Computed values

KRbTiBrCl5 (Imm2); DFT (PBEsol) (remark: doubtful: the cell and its end members may not have kept one structure); energy of mixing from Rb2TiBrCl5 and K2TiBrCl5 in the I4mm structure 0.517 meV/atom